Relaxed structures from a DFT study of AlH3(N(CH3)3) adsorbed on Al/Co-terminated CoAl(110) precovered with 6.6 CO per nm²

They can include metastable forms and reference structures, such as a clean host or a free molecule. Learned potentials proposed many of the starting structures, and made any amorphous part.

A slab (Al33C9Co32H12NO6), relaxed in rev-vdW-DF2 with the first 32 atoms held:
93
Lattice="9.8332 0 0 -3.2777 9.2708 0 0 0 25" pbc="T T F"
Al 0 0 6
Co 2.458 0 6
Al 4.917 0 6
Co 7.375 0 6
Co -0.819 2.318 6
Al 1.639 2.318 6
Co 4.097 2.318 6
Al 6.555 2.318 6
Al -1.639 4.635 6
Co 0.819 4.635 6
Al 3.278 4.635 6
Co 5.736 4.635 6
Co -2.458 6.953 6
Al 0 6.953 6
Co 2.458 6.953 6
Al 4.917 6.953 6
Co 0.819 1.159 8.007
Al 3.278 1.159 8.007
Co 5.736 1.159 8.007
Al 8.194 1.159 8.007
Al 0 3.477 8.007
Co 2.458 3.477 8.007
Al 4.917 3.477 8.007
Co 7.375 3.477 8.007
Co -0.819 5.794 8.007
Al 1.639 5.794 8.007
Co 4.097 5.794 8.007
Al 6.555 5.794 8.007
Al -1.639 8.112 8.007
Co 0.819 8.112 8.007
Al 3.278 8.112 8.007
Co 5.736 8.112 8.007
Co 2.445 0.002 10.017
Al 4.903 0.009 9.996
Al 1.635 2.32 9.993
Co 4.091 2.328 10.016
Al 6.555 2.315 9.992
Co 9.011 2.307 10.026
Al -1.625 4.627 9.991
Co 0.831 4.639 10.024
Co 5.752 4.629 10.012
Al 3.287 4.65 10.004
Co -2.446 6.942 10.013
Al 0.003 6.952 9.993
Co 2.461 6.974 10.048
Al 4.916 6.953 10.02
Co 4.077 9.262 10.047
Al 6.543 9.261 10.002
Al 8.182 1.137 12.026
Al 3.251 1.179 11.996
Co 5.696 1.202 12.044
Al 0.008 3.465 12.001
Al 4.917 3.492 12.007
Al 1.667 5.812 12.021
Co 4.138 5.773 12.049
Al 6.589 5.779 11.988
Al -1.659 8.101 12.009
Co 0.754 8.138 12.042
Co 5.757 8.096 12.042
Co 0.804 1.155 12.061
Co 2.455 3.493 12.059
Co 7.389 3.464 12.052
Co -0.788 5.776 12.056
Al 3.192 8.166 12.119
H 4.244 5.45 13.591
H 6.071 8.171 13.572
C 0.776 1.081 13.791
C 5.595 1.261 13.778
C 7.412 3.448 13.785
C 2.495 3.546 13.792
C -0.582 5.648 13.777
C 0.601 8.225 13.772
Al 4.661 7.146 13.917
H 3.278 8.054 14.056
O 5.522 1.308 14.941
O -0.423 5.549 14.929
O 0.477 8.288 14.93
O 0.748 1.014 14.958
O 7.421 3.446 14.952
O 2.528 3.586 14.958
H 6.72 5.652 15.61
H 7.17 7.392 15.629
N 5.091 7.002 15.86
H 5.473 9.091 16.021
H 4.426 4.99 16.063
C 6.519 6.627 16.071
H 3.155 6.229 16.281
H 3.777 8.607 16.343
C 4.205 5.978 16.484
C 4.83 8.333 16.487
H 6.726 6.558 17.151
H 4.375 5.961 17.572
H 5.06 8.275 17.563

A slab (Al33C9Co32H12NO6), relaxed in rev-vdW-DF2 with the first 32 atoms held:
93
Lattice="9.8332 0 0 -3.2777 9.2708 0 0 0 25" pbc="T T F"
Al 0 0 6
Co 2.458 0 6
Al 4.917 0 6
Co 7.375 0 6
Co -0.819 2.318 6
Al 1.639 2.318 6
Co 4.097 2.318 6
Al 6.555 2.318 6
Al -1.639 4.635 6
Co 0.819 4.635 6
Al 3.278 4.635 6
Co 5.736 4.635 6
Co -2.458 6.953 6
Al 0 6.953 6
Co 2.458 6.953 6
Al 4.917 6.953 6
Co 0.819 1.159 8.007
Al 3.278 1.159 8.007
Co 5.736 1.159 8.007
Al 8.194 1.159 8.007
Al 0 3.477 8.007
Co 2.458 3.477 8.007
Al 4.917 3.477 8.007
Co 7.375 3.477 8.007
Co -0.819 5.794 8.007
Al 1.639 5.794 8.007
Co 4.097 5.794 8.007
Al 6.555 5.794 8.007
Al -1.639 8.112 8.007
Co 0.819 8.112 8.007
Al 3.278 8.112 8.007
Co 5.736 8.112 8.007
Co 2.446 0.001 10.016
Al 4.903 0.009 9.996
Al 1.636 2.32 9.993
Co 4.092 2.328 10.017
Al 6.556 2.314 9.992
Co 9.012 2.307 10.025
Al -1.625 4.627 9.991
Co 0.832 4.639 10.024
Co 5.752 4.628 10.013
Al 3.287 4.651 10.004
Co -2.446 6.942 10.014
Al 0.004 6.952 9.993
Co 2.461 6.974 10.049
Al 4.917 6.952 10.02
Co 4.078 9.262 10.047
Al 6.544 9.26 10.002
Al 8.183 1.135 12.026
Al 3.252 1.179 11.995
Co 5.695 1.202 12.044
Al 0.01 3.465 11.999
Al 4.918 3.493 12.008
Al 1.668 5.812 12.021
Al 6.59 5.777 11.989
Al -1.658 8.101 12.008
Co 0.755 8.137 12.043
Co 5.758 8.095 12.042
Co 0.805 1.155 12.059
Co 2.456 3.493 12.059
Co 7.391 3.462 12.052
Co -0.788 5.776 12.056
Co 4.138 5.774 12.05
Al 3.193 8.167 12.12
H 4.241 5.452 13.592
H 6.079 8.164 13.571
C 0.783 1.082 13.79
C 5.589 1.265 13.778
C 7.439 3.423 13.784
C 2.497 3.547 13.791
C -0.585 5.649 13.777
C 0.603 8.224 13.773
Al 4.662 7.148 13.918
H 3.282 8.058 14.062
O 5.512 1.316 14.94
O -0.428 5.551 14.929
O 0.479 8.287 14.93
O 0.762 1.016 14.957
O 7.469 3.402 14.951
O 2.529 3.587 14.957
H 6.676 5.587 15.601
H 7.186 7.309 15.616
N 5.097 6.993 15.859
H 5.555 9.066 16.018
H 4.361 5.006 16.067
C 6.511 6.568 16.063
H 3.136 6.289 16.29
H 3.842 8.645 16.343
C 4.178 6.002 16.488
C 4.885 8.333 16.485
H 6.722 6.492 17.142
H 4.351 5.98 17.576
H 5.113 8.267 17.561
